Calculated properties

When PtIrCaGe2 (space group P4/nmm, no. 129) is calculated with HSE12s, the density of electronic states g(E) within roughly 0.4 eV on either side of the Fermi level is 0.288 states/eV per atom.